{"compound": "matlockite-type BaFCl", "space_group": "P4/nmm", "system": "under 1 GPa pressure", "method": "GGA-PBE", "electron effective mass [m_0]": 0.56}
{"compound": "disodium carbonate (Na2CO3)", "space_group": "C2/m", "method": "r²SCAN", "electron effective mass [m_0]": 0.61}